Calculated properties

- amorphous Si3N4 with surface densities of 4.3 NH2 and 4.3 NH per nm², reaction N-H* + HfCp(NMe2)3 → N-Hf(C5H5)(NMe2)2* + HNMe2 (HfCp(NMe2)3 = (cyclopentadienyl)tris(dimethylamido)hafnium) at a full inhibitor layer of 1,2,4-triazole (bound by triazole + NH2* → C2H2N3* + NH3; 3.4 per nm²), less one molecule per cell,, A = 1.16 nm² per cell: rev-vdW-DF2//r2SCAN+rVV10 (remark: not checked against measurements; a lower path may exist; an unconfirmed saddle; its edge-sharing tetrahedra may be unusually reactive; one patch of a glass that a learned potential made; the slab has a lower form) TS energy relative to separated reactants 0.47 eV, transition-state energy relative to the adsorbed state 1.54 eV, ΔETS, inhibited minus uninhibited surface, each at its best site 0.77 eV
- amorphous SiO2 film surface carrying 4.1 fluorine atoms per nm², ligand transfer F* + SiCl2(CH3)2 → Cl* + SiFCl(CH3)2, which hands Cl to a top Si atom (originally bonded to 3 O and 1 F), surface area of 1.45 nm² per cell: rev-vdW-DF2//r2SCAN+rVV10 (remark: r2SCAN+rVV10 missed its lab check on barriers; one patch of a glass that a learned potential made) intrinsic barrier from the adsorbed state 1.80 eV, TS energy relative to separated reactants 1.33 eV, ETS − E_products(ads) 1.40 eV, Ea,overall (largest rise from any state to a later one, incl. desorption) 1.80 eV
- monoclinic InGaZnO4 [P2/m], Hf replacing In paired with an O self-interstitial, Ga and Zn ordered in rows, charge +2, spin 1/2, on the In site with 6 O at a mean 2.19 Å, about Cs symmetry, nucleus: O with 1 O at 1.32 Å, 1 Ga at 2.22 Å and 1 Hf at 2.30 Å, part of the defect and with the most spin: r2SCAN on HSE06 geometries N↑ − N↓ in the atom's Voronoi cell 0.472 electrons
- the second transition state in the aqueous cleavage of the Ga-N bond of Ga(OH)2(H2O)-NHGa(OH)2(H2O) (a cluster model of GaN) by HF2⁻ with NH4⁺, 3 further explicit waters, etchant at 1 mol/L, its parts already together, a path on which the metal first binds the new group; at this point: Ga-F forms: B3LYP-D4/C-PCM Ga–N distance to the leaving group 1.950 Å, magnitude of the imaginary wavenumber 94 cm⁻¹, length of the forming Ga–F bond 2.800 Å, entering group–reaction centre–leaving group angle 84 deg
- interstitial H in amorphous Ga-Zn-O with an Ga/Zn atomic ratio of 1/2, EF at the CBM, referenced to ½H2: HSE06 hybrid DFT (remark: a learned potential made the glass; not checked against measurements; some of its traps are shallow in r2SCAN, and may ionise in a larger cell) site-to-site standard deviation of the formation energy in charge state -1 0.25 eV
- tetragonal LaRh2Si2 [I4/mmm], r2SCAN-optimized geometry: HSE06 + Boltzmann transport with a constant mean free path (remark: the same calculation in r2SCAN missed its lab check) nH(295 K) from the magnitude of the mean Hall coefficient 4.38 ×10²² cm⁻³, 295 K Hall mobility per nm of MFP 0.801 cm²/Vs
- one Ta adatom on H/Si(100)-(2×1) with H–Si–Si–H dimers, surface reaction allowed: HSE06+D3(BJ)//r2SCAN+rVV10 (remark: the same calculation in r2SCAN+rVV10 missed its lab check; it reacts with the surface, and a lower structure may well be missing) binding energy relative to the free atom (positive = bound) 4.88 eV
- La5Ni6In11 [Cmmm], r2SCAN structure, axes c < a < b: LAK + Boltzmann transport with a constant relaxation time (remark: the same calculation in r2SCAN missed its lab check on Hall coefficients for a constant mean free path; so anisotropic that a polycrystal's value can lie far from the mean) weak-field ordinary Hall coefficient at 295 K with the magnetic field along the a axis -1.56 ×10⁻¹⁰ m³/C, ordinary RH at 295 K (H ∥ b, low-field limit, negative if electron-like) 18.7 ×10⁻¹⁰ m³/C, low-field ordinary RH (295 K, H ∥ c) -1.25 ×10⁻¹⁰ m³/C, direction-averaged ordinary low-field Hall coefficient RH at 295 K (negative for electrons) 5.30 ×10⁻¹⁰ m³/C
- gas-phase dissociative ionization e⁻ + nPr → C2H5 + CH2⁺ + 2 e⁻, parent molecule: propyl radical: ωB97M-V//ωB97X-D3(BJ) (remark: not checked against measurements) 0 K thermochemical limit for the reaction 14.47 eV
- thermal ALD of Ru on Ru(10-15) from Ru(dmbd)(CO)3, then NH3, doses: 10 Pa for 2 s then 100 Pa for 10 s, with 5 s purges, dmbd: 2,3-dimethylbutadiene: a mean-field microkinetic model on r2SCAN+rVV10//rev-vdW-DF2 (worse than guessing on published processes) (remark: this model missed its lab check; every site acts as a step edge in the model; the model has no sink for the precursor's carbon, so any that stays limits growth; no growth of Ru, with solid C favoured; that may be false, as this functional puts deposition too far uphill) net Ru growth per cycle at 100 °C 0.00 atoms/nm², net Ru growth per cycle at 300 °C 0.00 atoms/nm², net Ru growth per cycle at 400 °C 0.00 atoms/nm²
- cubic Nb [Im-3m], under [110] uniaxial tensile stress: r2SCAN meta-GGA (remark: this method missed its lab check; the structure may change to another form before the highest stress; in r2SCAN an instability sets in before the peak) theoretical tensile strength, taken at the first true-stress peak 28.4 GPa, ideal strength to Young's modulus ratio 0.698
- bare bixbyite-type In2O3(111), reaction In(HCOO)3* + 3 H* (on O) → In vacancy holding 3 H + In(HCOO)3(g) at a top In atom (originally bonded to 5 O), surface area of 1.78 nm² per cell: r2SCAN+rVV10 (remark: not checked against measurements; a state may be metastable; the last uptake includes an O atom's return to its site) E_des of the etch product 3.91 eV
- amorphous ternary oxide containing gallium and zinc in a mole ratio of 1 to 1, O vacancy holding one H (charge 0; as H on metal; the missing O was bonded to 1 Ga and 3 Zn; nearest metals Zn at 2.0 Å, Zn at 2.0 Å, Ga at 2.0 Å, Zn at 2.1 Å and Zn at 3.6 Å): HSE06 hybrid DFT (remark: not checked against measurements; a learned potential made the glass) energy of charge state q minus the mean energy of states q−1 and q+1 (q is never stable when positive) 1.22 eV
- amorphous CaMgSi2O6 network, reaction Ca-O + H2O → Ca-OH + H-O of one molecule with one Ca-O bond, at one 2.56 Å bond picked as typical, with the attacked Ca bonded to 7 O, and the leaving O to 1 Si, 1 Mg and 2 Ca at angles of 92°, 93° and 96° to the bond, in the product: r2SCAN+rVV10 (remark: a learned potential made the glass; other bonds change too; the molecule falls apart with no barrier) Ca–O distance for the scissile bond (attacked to departing atom) 3.73 Å, Ca–O distance (attacked atom to the molecule's O) 2.26 Å, distance d(O–H) between the molecule's O and the H being transferred 3.37 Å, O···H distance (leaving atom to transferred atom) 0.99 Å
- gaseous hydrogen chloride (HCl), Cl atom (bonded to H), isolated-molecule calculation: r2SCAN on r2SCAN+rVV10 geometries ground-state Bader charge of Cl -0.34 e, Bader charge of Cl with the core hole (hole charge included) 0.32 e
- 3C-SiC, Ge replacing Si, neutral defects at 1e20 cm⁻³: PBEsol (partly with r2SCAN force constants) + T-matrix and Boltzmann transport (remark: the same calculation in r2SCAN missed its lab check) mean phonon-defect scattering rate at 2 THz (force-constant perturbation only) 0.0019 ns⁻¹, mean phonon-defect scattering rate at 3 THz (force-constant perturbation only) 0.014 ns⁻¹, mean phonon-defect scattering rate at 4 THz (force-constant perturbation only) 0.068 ns⁻¹, mean phonon-defect scattering rate at 6 THz (force-constant perturbation only) 0.81 ns⁻¹, mean phonon-defect scattering rate at 8 THz (force-constant perturbation only) 6.6 ns⁻¹, mean phonon-defect scattering rate at 12 THz (force-constant perturbation only) 3.6 ns⁻¹
- Sn occupying Al sites at a symmetric tilt boundary in CsCl-type NiAl (Σ = 5, boundary plane (310), tilt axis [001]), number of solute atoms per unit GB area = 1.29 nm⁻²: GGA-PBEsol (remark: not checked against measurements) minimum E_seg with respect to an equivalent bulk NiAl site (negative if bound) -0.81 eV
- gaseous SiMe2(NC4H8)⁻, singlet, anion of: dimethyl(pyrrolidino)silicon: ωB97X-D3(BJ) q_Hirshfeld(Si) -0.10 e, minimum Hirshfeld partial charge on any one CH3 ligand -0.27 e, most positive Hirshfeld charge of an individual coordinated methyl group -0.26 e, Hirshfeld charge on the pyrrolidino ligand -0.36 e
- Ag, vacancy-mediated Zr diffusion on the Ag sublattice, path: the lowest for long-range travel: RPBE (remark: a rival form or path lies close; the same calculation in PBEsol missed its lab check) ΔVm (> 0 if the migration barrier rises under compression) -0.2 Å³, dE_m/dε for in-plane biaxial strain, (111) plane (ε > 0 in tension, min. over orientations) -18 meV/%, dE_m/dε for in-plane biaxial strain, (111) plane (ε > 0 in tension, max. over orientations) 19 meV/%, lowest (signed) strain coefficient of the migration energy among orientations, under uniaxial tension along [100] -50 meV/%, (∂Em/∂ε)_max over orientations, uniaxial stress along [100], tension positive 25 meV/%
- L21 Pd2ScAl, single-crystalline, specularity parameter p = 0, average over crystal orientations: r2SCAN + a Boltzmann size-effect model (remark: not checked against measurements; its bulk resistivity comes from a calculation that missed its lab check; the lattice has imaginary phonons at 295 K in one or more functionals) 295 K resistivity of a 5 nm-thick film 32.0 μΩ-cm, 295 K resistivity of a 10 nm-thick film 26.3 μΩ-cm, 295 K resistivity of a 20 nm-thick film 23.5 μΩ-cm, 295 K resistivity of a 50 nm-thick film 21.9 μΩ-cm
- gas-phase negative ion formation via e⁻ + OsBr2 → OsBr⁻ + Br: B2GP-PLYP-D3(BJ)//ωB97X-D3(BJ) (remark: not checked against measurements; includes a large, rough spin-orbit shift) 0 K thermochemical limit for the reaction 1.74 eV
- ZrMoGe [Pnma], r2SCAN structure, axes b < a < c: PBEsol + Boltzmann transport with a constant mean free path (remark: the same calculation in r2SCAN missed its lab check; a component's sign depends on the scattering that is assumed) weak-field ordinary Hall coefficient at 295 K with the magnetic field along the a axis 0.214 ×10⁻¹⁰ m³/C, ordinary RH at 295 K (H ∥ b, low-field limit, negative if electron-like) -3.23 ×10⁻¹⁰ m³/C, low-field ordinary RH (295 K, H ∥ c) -2.64 ×10⁻¹⁰ m³/C, direction-averaged ordinary low-field Hall coefficient RH at 295 K (negative for electrons) -1.89 ×10⁻¹⁰ m³/C
- α-Al2O3 (0001) (hydroxylated, bridging OH: 15.3 nm⁻²), N atom (in C12H30HfN3; bonded to 2 C and Hf; one of 3 alike) of the adsorbed product of the step O-H* + Hf(NEt2)4 → O-Hf(NEt2)3* + HNEt2, surface concentration Γ = 0.73 nm⁻²: r2SCAN+rVV10 (remark: the product may have lower forms) shortest N–C bond length 1.45 Å, largest bond length d(N–C) 1.47 Å, d(N–Hf) 2.07 Å, Δz above the uppermost heavy atom of the adsorbate-free surface 3.1 Å
- interstitial O in amorphous In-Ga-Zn-O with an In:Ga:Zn atomic ratio of 1:1:2, site forming a peroxide in charge state 0, one O bonded to Zn (2.01 Å) and In (2.17 Å), the other to Zn (1.97 Å) and In (2.29 Å), Fermi level at the CBM, relative to ½O2: DD-PBE0 (remark: a learned potential made the glass; not checked against measurements, and a related check on crystals missed; a single hole may be bound too weakly; one site in one model; includes a lasting rearrangement of the glass) E^f (q = -1) -0.45 eV
- gas-phase reaction TeMe(NiPr2) → TeMe + NiPr2: PBE0-D3(BJ) (remark: not checked against measurements; spin-orbit coupling is treated only roughly) bond dissociation enthalpy, ΔH_298 161.1 kJ/mol, entropy of reaction at 298 K and 1 bar 182 J/(mol K)
- Langmuir–Hinshelwood step CH* + O* → C* + OH* on Co(0001): rev-vdW-DF2 (remark: not checked against measurements) reaction energy E_rxn, non-interacting separate adsorbates 0.59 eV
- gas-phase dissociative ionization e⁻ + SiEtF2 → SiEtF + F⁺ + 2 e⁻: PBE0-D3(BJ)//ωB97X-D3(BJ) (remark: not checked against measurements) 0 K thermochemical limit for the reaction 22.66 eV
- the gas-phase dissociative electron attachment e⁻ + Sn(O)Me2 → Sn(O)Me + CH3⁻: B2GP-PLYP-D3(BJ)//ωB97X-D3(BJ) (remark: not checked against measurements) 0 K thermochemical limit for the reaction 2.54 eV
- rutile (TiO2), Al replacing Ti paired with an O monovacancy, charge 0, spin 1/2, about C1 symmetry, nucleus: Ti with 6 O at 1.91 to 2.01 Å, 3.54 Å from the atom with the most spin: HSE06 hybrid DFT (remark: not checked against measurements) ⁴⁷Ti QCC 15.3 MHz, quadrupolar asymmetry parameter ηQ 0.64
- hydroxylated monoclinic ZrO2(-111), with 4.5 bridging OH per nm², reaction O-H* + MoCl5 → O-MoCl4* + HCl at a full inhibitor layer of bis(dimethylamino)dimethylsilane (bound by SiMe2(NMe2)2 + H* → SiC4H12N* + C2H7N; 2.3 per nm²), less one molecule per cell,, 1.33 nm² cell: rev-vdW-DF2//r2SCAN+rVV10 (remark: not checked against measurements) TS energy relative to separated reactants -1.52 eV, transition-state energy relative to the adsorbed state 1.56 eV, ΔETS, inhibited minus uninhibited surface, each at its best site 0.18 eV, reaction energy with the products still adsorbed, referenced to the separated reactants -2.72 eV, energy of the separated products relative to the separated reactants -2.42 eV
- reaction cyclo[CH2CHCHCHCHCH]* → C6H6* + H* on Si-terminated TiSi(210) (axes b < c < a): rev-vdW-DF2 d(C–H) at the transition state for the bond being cleaved 1.37 Å, absolute value of the transition-state imaginary frequency, frozen slab 458 cm⁻¹, Q_ads^TS (Bader, net) -0.33 e, ZPVE correction to the forward barrier height -0.12 eV
- Si(SiH3)(NH2)(OH)-H with aqueous solvation, reactant, before attack at the bond written as a dash: B3LYP-D4/C-PCM Si–H distance to the leaving group 1.481 Å